potassium hexafluoroantimonate (space group Fm-3m), uniaxial strain ε = +0.5% along [001]
functional: PBEsol
remark: without LO-TO splitting
highest zone-center phonon: 641 cm⁻¹

Ti3ZrO8 (space group P-42m)
functional: r2SCAN
remark: without LO-TO splitting
highest zone-center phonon: 790 cm⁻¹

Nb-Pt compound NbPt8 (space group I4/mmm)
functional: PET-OMat-S (machine-learned potential)
remark: without LO-TO splitting
highest zone-center phonon: 188 cm⁻¹

OsO2F4 (space group P61), +1.5% biaxial strain in the (0001) plane
functional: rVV10
remark: without LO-TO splitting
highest zone-center phonon: 957 cm⁻¹

BaPb2Ag3O6 (space group C2/m)
functional: PBEsol
remark: without LO-TO splitting
highest zone-center phonon: 505 cm⁻¹

Cr2FeGa (space group F-43m)
functional: PET-OMat-S (machine-learned potential)
remark: without LO-TO splitting
highest zone-center phonon: 278 cm⁻¹

Ge2SnS2Te (space group P-3m1)
functional: PET-OMAD-S (machine-learned potential)
remark: without LO-TO splitting
highest zone-center phonon: 225 cm⁻¹

Sc3SbSe2Te4 (space group Pm)
functional: MACE-MPA-0+D3(BJ) (machine-learned potential)
remark: without LO-TO splitting
highest zone-center phonon: 236 cm⁻¹